At the LAK on r²SCAN+rVV10 geometries level, 2H-MoSe2 (space group P63/mmc) with Re replacing 4.17% of the Mo atoms (6.7×10²⁰ cm⁻³) (bulk layered material, ordered neutral dopants, lattice constants fixed at pristine r2SCAN+rVV10 values, SOC neglected) (remark: the same calculation in HSE06 missed its lab check; the sampled k-points may miss some valleys) shows an optical effective mass (undoped host with as many electrons in jellium) of 0.679 m_e and a unscreened plasma energy (undoped host with as many electrons in jellium) of 1.17 eV.

According to r2SCAN, Fd-3m Si_(1−x)In_x with x = 0.781% (3.9×10²⁰ substitutional In atoms per cm³) (neutral dopants on a regular lattice, r2SCAN cell of the dopant-free crystal, SOC off) (remark: the same calculation in HSE06 missed its lab check) has an optical effective mass (undoped host with as many holes in rigid bands) of 0.343 m_e and a unscreened plasma energy (undoped host with as many holes in rigid bands) of 1.25 eV.

According to LAK on r²SCAN geometries, GaP:Si (F-43m, N_Si = 3.9×10²⁰ cm⁻³, 1.56% of P sites) (neutral dopants on a regular lattice, r2SCAN cell of the dopant-free crystal, SOC off) (remark: the same calculation in HSE06 missed its lab check) has an optical effective mass (undoped host with as many holes in rigid bands) of 0.473 m_e and a unscreened plasma energy (undoped host with as many holes in rigid bands) of 1.06 eV.

According to TASK on r²SCAN+rVV10 geometries, 2H-MoS2 (space group P63/mmc) with Re replacing 3.12% of the Mo atoms (5.8×10²⁰ cm⁻³) (bulk layered material, ordered neutral dopants, lattice constants fixed at pristine r2SCAN+rVV10 values, SOC neglected) (remark: the same calculation in HSE06 missed its lab check) has an optical effective mass (undoped host with as many electrons in rigid bands) of 0.734 m_e and a unscreened plasma energy (undoped host with as many electrons in rigid bands) of 1.04 eV.

At the TASK on r²SCAN geometries level, AlP:Be (F-43m, N_Be = 7.6×10²⁰ cm⁻³, 3.12% of Al sites) (neutral dopants on a regular lattice, r2SCAN cell of the dopant-free crystal, SOC off) (remark: the same calculation in HSE06 missed its lab check) shows an optical effective mass (undoped host with as many holes in rigid bands) of 0.631 m_e and a unscreened plasma energy (undoped host with as many holes in rigid bands) of 1.29 eV.

At the TASK on r²SCAN geometries level, SiGe:Be (F-43m, N_Be = 7.3×10²⁰ cm⁻³, 3.12% of Ge sites) (periodically doped ordered alloy, neutral impurities, r2SCAN cell parameters from before doping, excluding SOC) (remark: the same calculation in HSE06 missed its lab check) shows an optical effective mass (undoped host with as many holes in rigid bands) of 0.321 m_e and a unscreened plasma energy (undoped host with as many holes in rigid bands) of 2.51 eV.

At the r²SCAN on r²SCAN+rVV10 geometries level, 2H-MoSe2 (space group P63/mmc) with Br replacing 2.08% of the Se atoms (6.7×10²⁰ cm⁻³) (bulk layered material, ordered neutral dopants, lattice constants fixed at pristine r2SCAN+rVV10 values, SOC neglected) (remark: the same calculation in HSE06 missed its lab check; the sampled k-points may miss some valleys) shows an optical effective mass (undoped host with as many electrons in jellium) of 0.673 m_e and a unscreened plasma energy (undoped host with as many electrons in jellium) of 1.17 eV.

According to LAK on r²SCAN geometries, anatase TiO2 (I41/amd) with H on 0.781% of the O sites (4.6×10²⁰ cm⁻³) (periodic array of neutral dopants, at the undoped r2SCAN lattice, no spin-orbit coupling) (remark: the same calculation in HSE06 missed its lab check) has an optical effective mass (undoped host with as many electrons in rigid bands) of 0.801 m_e and a unscreened plasma energy (undoped host with as many electrons in rigid bands) of 0.887 eV.

According to LAK on r²SCAN geometries, BAs (space group F-43m) doped with Sn to 2.3×10²¹ cm⁻³ (6.25% substitution of B) (neutral dopants on a regular lattice, r2SCAN cell of the dopant-free crystal, SOC off) (remark: the same calculation in HSE06 missed its lab check) has an optical effective mass (undoped host with as many electrons in rigid bands) of 0.419 m_e and a unscreened plasma energy (undoped host with as many electrons in rigid bands) of 2.74 eV.

At the HSE06 on r²SCAN geometries level, SiGe (space group F-43m) doped with Cd to 1.5×10²¹ cm⁻³ (6.25% substitution of Ge) (periodically doped ordered alloy, neutral impurities, r2SCAN cell parameters from before doping, excluding SOC) (remark: this method missed its lab check) shows an optical effective mass (undoped host with as many holes in rigid bands) of 0.388 m_e and a unscreened plasma energy (undoped host with as many holes in rigid bands) of 3.23 eV.

At the LAK on r²SCAN geometries level, AlP (F-43m) with C on 6.25% of the P sites (1.5×10²¹ cm⁻³) (periodic array of neutral dopants, at the undoped r2SCAN lattice, no spin-orbit coupling) (remark: the same calculation in HSE06 missed its lab check) shows an optical effective mass (undoped host with as many holes in rigid bands) of 0.692 m_e and a unscreened plasma energy (undoped host with as many holes in rigid bands) of 1.74 eV.

At the HSE06 on r²SCAN geometries level, AlAs:Te (F-43m, N_Te = 6.8×10²⁰ cm⁻³, 3.12% of As sites) (neutral dopants on a regular lattice, r2SCAN cell of the dopant-free crystal, SOC off) (remark: this method missed its lab check) shows an optical effective mass (undoped host with as many electrons in rigid bands) of 0.398 m_e and a unscreened plasma energy (undoped host with as many electrons in rigid bands) of 1.54 eV.

At the HSE06 on r²SCAN geometries level, Sn_B-doped cubic BN (F-43m) at 1.56% B-site occupancy (1.3×10^21 cm^-3) (neutral dopants on a regular lattice, r2SCAN cell of the dopant-free crystal, SOC off) (remark: this method missed its lab check) shows an optical effective mass (undoped host with as many electrons in rigid bands) of 0.407 m_e and a unscreened plasma energy (undoped host with as many electrons in rigid bands) of 2.12 eV.

According to TASK on r²SCAN+rVV10 geometries, the 2H polytype of MoSe2 (P63/mmc) with iodine replacing 6.25% of the selenium (2.0×10²¹ dopant atoms per cm³) (bulk layered material, ordered neutral dopants, lattice constants fixed at pristine r2SCAN+rVV10 values, SOC neglected) (remark: the same calculation in HSE06 missed its lab check) has an optical effective mass (undoped host with as many electrons in rigid bands) of 0.869 m_e and a unscreened plasma energy (undoped host with as many electrons in rigid bands) of 1.79 eV.